Simulation summary

Within r2SCAN+rVV10, a single Hf adatom at a B step (with a triangular microfacet) of Al(111) (remark: the adatom is metastable, as it's lower once it enters or rearranges the surface) is found to have an E(step foot) − E(terrace) of -1.251 eV.